DFT results

At the r2SCAN+U level, FeRu(BO$_3$)$_2$ (R-3) shows a calculated smallest direct gap of 0.92 eV.